DFT results

Hf on Si's site near the interface of orthorhombic Hf0.5Zr0.5O2(100) on amorphous SiO2, 1.0 Å into the amorphous SiO2 from interface 2, at a site bonded to 5 O
functional: HSE06
remark: one site in one model; a metastable level; this method missed its lab check
position of the +1/0 level above the valence-band top of orthorhombic Hf0.5Zr0.5O2: 1.28 eV
(+1/0) thermodynamic charge transition level referenced to the conduction-band minimum of orthorhombic Hf0.5Zr0.5O2, positive downward: 4.29 eV
ε(+1/0) − E_VBM, a-SiO2: 1.76 eV
trap level (+1/0) below E_C of a-SiO2: 5.71 eV

N-decorated V_O near the interface between the (100) face of orthorhombic Hf0.5Zr0.5O2 and amorphous Al2O3, 0.0 Å deep in a-Al2O3, measured from interface 1
functional: HSE06
remark: one site in one model; a metastable level; includes a wider rearrangement of the stack; this method missed its lab check
position of the +4/+3 level above the valence-band top of orthorhombic Hf0.5Zr0.5O2: 1.64 eV